First-principles data

crystal; symmetry; functional; spin contribution to the Fe magnetic moment [Bohr magnetons]; measured
kagome Fe3Sn2; R-3m; rev-vdW-DF2; 2.12; ordered moment = 2.02 μB (rhombohedral, for Fe, 4.2 K)
BaFeF4; Cmc21; DFT (PBEsol); 3.25; ordered moment = 4.2 μB (for Fe)